Simulation summary

defect complex of an oxygen vacancy and an added hydrogen atom near the a-Al₂O₃/a-InGaZnO₄ heterointerface, 6.6 Å into the a-InGaZnO₄ from interface 2 by HSE (remark: one site in one model; includes a wider rearrangement of the stack; the passivant doesn't stay bonded at the defect; not checked against measurements) -> Eb(H) referenced to H interstitial 4.7 Å inside a-InGaZnO₄, bound > 0, EF = EC of a-InGaZnO₄ -0.39 eV
W(110) with 0.9 F per nm² on its terrace, etch step *WF2 + *F → WF3(g) (the W is an adatom, and takes F from the terrace), 1.13 nm² cell by rev-vdW-DF2//r2SCAN+rVV10 (remark: not checked against measurements) -> energy change of the surface reaction up to the adsorbed products, without desorption 0.05 eV
zinc-blende ZnSe (space group F-43m), Li on Zn's site by DD-RSH-CAM -> shortest Li–Se separation, defect charge +1 2.33 Å, Δr(Li) from the lattice site, q = +1 0.62 Å, shortest Li–Se separation, defect charge -1 2.42 Å, Δr(Li) from the lattice site, q = -1 0.05 Å
CsHg2 (space group Imma), r2SCAN structure, axes a < b < c by LAK + Boltzmann transport with a constant relaxation time (remark: the same calculation in r2SCAN missed its lab check on Hall coefficients for a constant mean free path; a component's sign depends on the scattering that is assumed) -> ordinary Hall coefficient R0 at 295 K in a weak field parallel to a (negative for electron-like carriers) -7.29 ×10⁻¹⁰ m³/C, low-field ordinary Hall constant at 295 K for a field applied along the b direction (positive if hole-like) -7.84 ×10⁻¹⁰ m³/C, ordinary Hall resistivity per unit field ρH/B at 295 K for weak B along c (negative for electron-like conduction) -3.14 ×10⁻¹⁰ m³/C, 295 K ordinary Hall coeff. (low field, avg. over directions, − for electrons, + for holes) -6.09 ×10⁻¹⁰ m³/C
orthorhombic HfO₂ (space group Pca2₁, #29), helium hopping between interstitial positions, path: the lowest for long-range travel along one line, charge 0 by HSE (remark: a rival form or path lies close; not checked against measurements) -> lowest principal value of the elastic dipole difference, saddle point minus orientation-averaged ground state (positive = expansive) -1.8 eV, ΔP2 (ΔP1 ≤ ΔP2 ≤ ΔP3), principal values of the saddle-point elastic dipole minus the orientation-averaged ground-state dipole, positive = expansive 6.0 eV, largest eigenvalue of ΔPij = Pij(saddle) − ⟨Pij(ground state)⟩ averaged over orientations (positive for lattice expansion) 16.0 eV
alpha-quartz SiO2 (space group P3221), F on O's site next to interstitial F, charge -1, spin 1/2, about C1 symmetry, nucleus: F with 1 Si at 1.67 Å, part of the defect, 2.8 Å from the atom with the most spin by HSE (remark: this charge is never the stable one; in a test radical the isotropic part was over 25% off the all-electron value) -> ¹⁹F isotropic hyperfine interaction A_iso 214 MHz, anisotropic ¹⁹F hyperfine constant b (A∥ = a + 2b) 66.5 MHz
4H-SiC (space group P6₃mc, #186), germanium substitutional on carbon (GeC), 4H, C(h) site, charge state +2, 2 unpaired electrons, free-carrier scattering neglected, defect concentration 1×10²⁰ cm⁻³, directionally averaged by HSE06 (partly with r2SCAN force constants) + T-matrix and Boltzmann transport (remark: the same calculation in r2SCAN missed its lab check on dopants that give free carriers; the defect's scattering is probably a little low; leaves out scattering by the defect's spin or reorientation; rough, as its electronic state depends on the k-points; the force constants are rough) -> thermal conductivity (lattice part, 200 K) 88.8 W/m·K, thermal conductivity (lattice part, 400 K) 67.3 W/m·K, thermal conductivity (lattice part, 600 K) 54.8 W/m·K
rutile TiO2 with 2 Al for Ti and 1 O vacancy in 16 formula units, lowest arrangement found, (110) film strained 50% of the way to the lattice of IrO2, space group Cm by r2SCAN+rVV10 (remark: not checked against measurements; the rutile cell can't hold a distortion that may lower it; for one orientation of the dopants) -> average distance from Al to its bonded neighbors 1.915 Å, shortest bond distance involving aluminum 1.893 Å, ECN of Al 6, Δr_max(Al) from the ideal site 0.07 Å, average distance from Ti to its bonded neighbors 1.940 Å, shortest bond distance involving titanium 1.759 Å
cubic BN (space group F-43m, #216), tensile loading in the [100] direction, uniaxial stress state by GGA-PBEsol -> true tensile stress at 1% strain 7.22 GPa, true tensile stress at 2.5% strain 18.1 GPa, true tensile stress at 5% strain 36.2 GPa, true tensile stress at 7.5% strain 53.8 GPa, true tensile stress at 10% strain 70.8 GPa, true tensile stress at 12.5% strain 87.0 GPa
reaction Ir(acac)(CO)2* → Ir(CH3C(O)CC(CH3)O)(CO)2* + H* on Ir(111) precovered with 5.6 CO per nm², 1.61 nm² cell, acac: acetylacetonate by harmonic transition-state theory on RPBE//rev-vdW-DF2 -> log10 of the reverse rate constant in s⁻¹ at 300 °C, per site at unit coverages -2.8, log10(reaction probability per collision from the gas) at 300 °C, site blocking by the layer ignored -28.3
an isolated pair of neutral Ru and Cd atoms, lowest electronic state found, head-on collision, by centre-of-mass energy by scalar-relativistic Hartree-Fock (remark: not checked against measurements) -> apsis of the collision at 1000 eV 0.701 Å, apsis of the collision at 3000 eV 0.502 Å
rhombohedral ZnInGaO₄ (space group R3m, #160), magnesium in an interstitial position (Mgᵢ), ordered model, q = +2 by GGA-PBEsol -> nearest-neighbor Mg–O distance 2.04 Å, k_stretch(Mg–O) for the nearest O 3.3 eV/Å², magnesium–oxygen separation for the 2nd to 3rd closest neighbouring oxygen atoms 2.05 Å, radial force constant kr between Mg and each of the 2nd to 3rd closest neighbouring O atoms 3.0 eV/Å², magnesium–oxygen separation for the 4th to 6th closest neighbouring oxygen atoms 2.27 Å, bond-stretching force constant k between Mg and its 4th through 6th closest O atoms -0.5 eV/Å²